DFT results

With detailed balance with unit sticking on optB88-vdW//rev-vdW-DF2, we obtain for the adsorption system AlH3(N(CH3)3) on ruthenium (0001) (remark: the same calculation in rev-vdW-DF2 missed its lab check on binding energies) a desorption rate constant at 200 °C, log10(k/s⁻¹) of -24.0, a desorption rate constant at 300 °C, log10(k/s⁻¹) of -16.8 and a desorption rate constant at 400 °C, log10(k/s⁻¹) of -11.7.

With r2SCAN meta-GGA, we obtain for O-deficient site (V_O) with added F close to the a-HfO2/a-InGaZnO4 interface (0.0 Å deep in a-HfO2, measured from interface 1) (remark: one site in one model; shallow levels aren't counted; includes a wider rearrangement of the stack) a stable charge state across the a-InGaZnO4 band gap of 1 e.